With r²SCAN on PBEsol geometries, we obtain for randomly placed Si vacancies in TiSi [Pnma] (12.0 per 100 lattice sites, or 24% of the Si sites) (remark: the lattice partly rebuilt itself on relaxing; a cell changed shape, which a film might not allow; not fully relaxed) an estimated relative weight of Ti states in the Fermi-level PDOS of 97 % and an estimated relative weight of Si states in the Fermi-level PDOS of 3 %. With r²SCAN molecular dynamics, we obtain for the Si PKA in silicon (Si) [Fd-3m] (PKA bonded to 4 Si, 144-atom supercell, T = 0 K, recoil about 3° off [210] and 38° from the direction to a bonded neighbor, impact parameter 1.4 Å with the Si atom 3.6 Å ahead, single trajectory at a PKA energy of 17.2 eV) an E_kin of the PKA at 37.73 fs of 1.64 eV, an E_kin of the PKA at 56.33 fs of 0.09 eV and an E_kin of the PKA at 85.44 fs of 0.07 eV. Calculations on the aqueous cleavage of the Si-O bond of SiF3-OSiF3 (a cluster model of SiO2) by HF2⁻ (3 further explicit waters, etchant at 1 mol/L, associative path) with ωB97M-V/SMD//B3LYP-D4 (remark: this method missed its lab check) yield a ΔG of the reactant complex vs. separated reactants (25 °C) of 2.8 kJ mol⁻¹, a Gibbs free energy of the first intermediate (adduct) relative to the separated reactants at 25 °C of -22.7 kJ mol⁻¹, a ΔG(isolated reactants → TS2) at 25 °C (Si-F formation and 4 H transfers in TS2) of -1.6 kJ mol⁻¹, a ΔG of the second intermediate vs. separated reactants (adduct, 25 °C) of -52.7 kJ mol⁻¹, a free energy of the third transition state (Si-O bond breaking) with respect to the isolated reactants at 25 °C of -26.7 kJ mol⁻¹ and an Int3 adduct free energy vs. free reactants (25 °C) of -39.2 kJ mol⁻¹. With HISS, we obtain for low-density amorphous InGaZnO4 (mass density 4.75 g/cm³) containing an O_i defect (at a site where it rests at charge 0 as a peroxide ion, with O bonded to Ga at 1.91 Å, In at 2.21 Å, and O bonded to Zn at 2.06 Å, In at 2.22 Å, Fermi level at the conduction band minimum, against ½O2) (remark: a learned potential made the glass; not checked against measurements, and a related check on crystals missed; one site in one model) an E^f (q = 0) of 0.74 eV and an E^f (q = -2) of -2.13 eV. Calculations on manganese interstitial embedded in the layer of an unsupported 2H-WSe2 monolayer with HSE06 (remark: the same atoms are lower as another defect; such sites, shapes and spins missed their lab check) yield a net spin magnetic moment (q = +1) of 2 μB, a d_min(Mn–W) in charge state +1 of 2.31 Å, a Bader charge on Mn (q = +1) of 0.57 e, a net spin magnetic moment (q = 0) of 3 μB, a d_min(Mn–Se) in charge state 0 of 2.28 Å and a Bader charge on Mn (q = 0) of 0.48 e. With scalar-relativistic r²SCAN, we obtain for an isolated neutral Ti–Nb atom pair (lowest electronic state found, unrestricted calculation) a mean-square total spin ⟨S²⟩ at a distance of 1.2 Å of 0.75, a mean-square total spin ⟨S²⟩ at a distance of 1.3 Å of 0.75, a mean-square total spin ⟨S²⟩ at a distance of 1.4 Å of 0.75, a mean-square total spin ⟨S²⟩ at a distance of 1.5 Å of 0.75, a mean-square total spin ⟨S²⟩ at a distance of 1.6 Å of 1.76 and a mean-square total spin ⟨S²⟩ at a distance of 1.8 Å of 3.77. With rev-vdW-DF2, we obtain for Ru(Me-amd)2(CO)2 adsorbed on Ru(0001) (Me-amd: N,N'-dimethylacetamidinate) (remark: this method missed its lab check on binding energies) a ΔG of adsorption at 200 °C and a pressure of 10 Pa, harmonic adsorbate model of -1.74 eV, a ΔG of adsorption at 300 °C and a pressure of 10 Pa, harmonic adsorbate model of -1.34 eV and a ΔG of adsorption at 400 °C and a pressure of 10 Pa, harmonic adsorbate model of -0.94 eV. With RPBE on rescaled r²SCAN geometries, we obtain for a free-standing 0.69 nm thick (111) film of TiAl [P4/mmm] (indices of the four-atom cell, 3 atomic layers, 300 K, current along [11-2]) (remark: not checked against measurements; functionals differ widely on its moments) a conductance per unit width in the ballistic limit (Fermi energy shifted by -0.2 eV) of 4.79 G₀/nm, a conductance per unit width in the ballistic limit (Fermi energy shifted by -0.1 eV) of 4.66 G₀/nm, a conductance per unit width in the ballistic limit (Fermi energy shifted by +0.1 eV) of 5.02 G₀/nm and a conductance per unit width in the ballistic limit (Fermi energy shifted by +0.2 eV) of 6.01 G₀/nm.